Calculated properties

r²SCAN on r²SCAN+rVV10 geometries run on α-cristobalite SiO2(101) with 4.9 Q³ silanols/nm², intact adsorbed Hf(OEt)4, coverage 0.61 per nm² (remark: at best metastable, as a reacted form is lower) finished: adsorption-induced vacuum level shift ΔE_vac (relative to the surface without adsorbate) = -0.27 eV
r²SCAN on r²SCAN+rVV10 geometries run on hydroxylated monoclinic HfO2(-111), with 2.3 terminal OH and 2.3 bridging OH per nm², adsorbed product of the step O-H* + TiCl4 → O-TiCl3* + HCl, coverage 0.76 per nm² (remark: the product may have lower forms) finished: adsorption-induced vacuum level shift ΔE_vac (relative to the surface without adsorbate) = 0.77 eV
r²SCAN on r²SCAN+rVV10 geometries run on Si(111), with one CH3 on each top Si atom, reacted H2O2 (split into H2O (with no bond to the surface) and O (on Si)), coverage 0.87 per nm² (remark: other products may be lower) finished: adsorption-induced vacuum level shift ΔE_vac (relative to the surface without adsorbate) = 0.13 eV
r²SCAN on r²SCAN+rVV10 geometries run on hydroxyl-terminated wurtzite ZnO(0001) with bridging OH at a surface density of 5.6 nm⁻², intact adsorbed MeOH, coverage 0.92 per nm² (remark: the slab has an unscreened polarization field; a bond of the surface opens) finished: adsorption-induced vacuum level shift ΔE_vac (relative to the surface without adsorbate) = 0.47 eV
r²SCAN on r²SCAN+rVV10 geometries run on NH2- and NH-covered beta-phase Si3N4(0001) (6.0 and 6.0 per nm², respectively), adsorbed product of the step N-Hf(NMe2)3* + N2H4 → N-Hf(NMe2)2(NHNH2)* + HNMe2 (earlier: Hf(NMe2)4 binds at N-H and loses NMe2 as HNMe2), coverage 0.67 per nm² (remark: the product may have lower forms) finished: adsorption-induced vacuum level shift ΔE_vac (relative to the surface without adsorbate) = 0.43 eV
r²SCAN on r²SCAN+rVV10 geometries run on hydroxylated α-Al2O3(0001) surface with 15.3 bridging OH groups per nm², intact adsorbed AlMe, coverage 0.73 per nm² (remark: at best metastable, as a reacted form is lower; a bond of the surface opens) finished: adsorption-induced vacuum level shift ΔE_vac (relative to the surface without adsorbate) = 1.38 eV
r²SCAN on r²SCAN+rVV10 geometries run on bare Ge(100) p(2×2) surface with tilted dimers, intact adsorbed iPrOH, coverage 0.78 per nm² finished: adsorption-induced vacuum level shift ΔE_vac (relative to the surface without adsorbate) = -0.56 eV
r²SCAN on r²SCAN+rVV10 geometries run on hydroxylated anatase TiO2(001), with 4.7 terminal OH per nm², adsorbed product of the step O-H* + HfCl4 → O-HfCl3* + HCl, coverage 0.78 per nm² (remark: the real surface's full reconstruction is left out; the product may have lower forms) finished: adsorption-induced vacuum level shift ΔE_vac (relative to the surface without adsorbate) = 0.57 eV